* tetragonal Tb2O2Te(101) on cubic CeO2(111): r²SCAN+rVV10 with HSE06 band edges (remark: 4f levels left out) barrier height for holes going from Tb2O2Te to CeO2 2.65 eV, barrier height for electrons going from CeO2 to Tb2O2Te 0.94 eV